{"formula": "Cu", "sg": "Fm-3m", "case": "at 1.5 GPa", "xc": "DFT-PBE", "DOS within ~0.2 eV of E_F [states/eV per atom]": 0.304, "mean carrier speed at the Fermi energy [10⁵ m/s]": 10.89}
{"formula": "AlB2-type YB2", "xc": "WC", "DOS within ~0.2 eV of E_F [states/eV per atom]": 0.330, "mean carrier speed at the Fermi energy [10⁵ m/s]": 6.007}
{"formula": "NbVSi", "sg": "P3m1", "xc": "SCAN", "DOS within ~0.2 eV of E_F [states/eV per atom]": 0.525, "mean carrier speed at the Fermi energy [10⁵ m/s]": 4.891}
{"formula": "tetragonal lanthanum nickel silicide (LaNi2Si2)", "sg": "I4/mmm", "xc": "DFT-r2SCAN", "DOS within ~0.2 eV of E_F [states/eV per atom]": 0.714, "direction-averaged Drude plasma frequency [eV]": 4.636, "ab-plane unscreened plasma frequency [eV]": 4.357, "unscreened plasma frequency along c [eV]": 5.150, "⟨ρλ⟩ (orientational average) [10⁻¹⁶ Ω m²]": 11.78, "basal-plane resistivity scaling figure of merit (ρ_0λ) [10⁻¹⁶ Ω m²]": 12.48}
{"formula": "tetragonal Ti-In compound Ti2In", "sg": "I4/mmm", "case": "on the lattice of Ti2Cd", "xc": "DFT-PBEsol", "DOS within ~0.2 eV of E_F [states/eV per atom]": 1.109, "mean carrier speed at the Fermi energy [10⁵ m/s]": 2.850, "direction-averaged Drude plasma frequency [eV]": 4.447, "ab-plane unscreened plasma frequency [eV]": 4.739, "unscreened plasma frequency along c [eV]": 3.794, "⟨ρλ⟩ (orientational average) [10⁻¹⁶ Ω m²]": 8.885}
{"formula": "β-Sn", "sg": "I4_1/amd", "case": "-1.6% biaxial strain in the (001) plane", "xc": "DFT-r2SCAN", "DOS within ~0.2 eV of E_F [states/eV per atom]": 0.414, "mean carrier speed at the Fermi energy [10⁵ m/s]": 13.64, "direction-averaged Drude plasma frequency [eV]": 9.140, "ab-plane unscreened plasma frequency [eV]": 9.345, "unscreened plasma frequency along c [eV]": 8.718, "⟨ρλ⟩ (orientational average) [10⁻¹⁶ Ω m²]": 8.700}
{"formula": "cubic niobium oxide (NbO)", "sg": "Pm-3m", "xc": "MS2", "DOS within ~0.2 eV of E_F [states/eV per atom]": 0.349}
{"formula": "cubic K", "sg": "Im-3m", "case": "at 3 GPa", "xc": "DFT-r2SCAN", "DOS within ~0.2 eV of E_F [states/eV per atom]": 0.629, "mean carrier speed at the Fermi energy [10⁵ m/s]": 8.729, "direction-averaged Drude plasma frequency [eV]": 4.838, "⟨ρλ⟩ (orientational average) [10⁻¹⁶ Ω m²]": 17.60, "observed": "K (Im-3m) at ambient pressure: plasma energy 3.9 eV"}
{"formula": "hexagonal Ba-Al-Ga compound BaAlGa", "sg": "P-6m2", "xc": "DFT-PBEsol", "DOS within ~0.2 eV of E_F [states/eV per atom]": 0.706, "mean carrier speed at the Fermi energy [10⁵ m/s]": 2.875, "G_VRH [GPa]": 25.72, "VRH Young's modulus [GPa]": 63.49, "C11 [GPa]": 82.87, "C12 [GPa]": 32.63}
{"formula": "cubic Ca-Ir compound CaIr2", "sg": "Fd-3m", "case": "on the lattice of SrIr2", "xc": "MS2", "DOS within ~0.2 eV of E_F [states/eV per atom]": 1.018}
{"formula": "tetragonal hafnium ruthenium platinum silicide (HfRuPtSi2)", "sg": "I-4m2", "xc": "DFT-PBEsol", "DOS within ~0.2 eV of E_F [states/eV per atom]": 0.352, "G_VRH [GPa]": 93.33, "VRH Young's modulus [GPa]": 244.4, "C11 [GPa]": 324.9, "C12 [GPa]": 163.7, "C13 [GPa]": 142.7}
{"formula": "hexagonal ordered Hf0.5Zr0.5C", "sg": "P-6m2", "xc": "optB88-vdW", "DOS within ~0.2 eV of E_F [states/eV per atom]": 0.095}